Simulation summary

When BaSr2Mn2O8 (space group R3m) is calculated with r²SCAN (remark: doubtful: the cell and its end members may not have kept one structure), the energy of mixing ΔE<sub>mix</sub> (reference states: Ba<sub>3</sub>Mn<sub>2</sub>O<sub>8</sub> and Sr<sub>3</sub>Mn<sub>2</sub>O<sub>8</sub>, both in space group R-3m) is 16.94 meV per atom.